With GGA-PBEsol, we obtain for WTiB3 (space group Cmcm, No. 63) a V/N of 9.2 Å³ per atom. With PBE+D3(BJ), we obtain for In2SbBi (space group P4mm, No. 99) (+1.2% biaxial strain in the (110) plane) a V/N of 28.9 Å³ per atom. With GGA-PBEsol, we obtain for CdSrAsF (space group P4/nmm, No. 129) a V/N of 20.5 Å³ per atom. Calculations on Zn3Ge3P4Cl4 (space group Imm2, No. 44) with SevenNet-0 (machine-learned potential) (remark: doubtful: it relaxed to a cell whose proportions differ from the given one's by over 8%) yield a V/N of 21.4 Å³ per atom.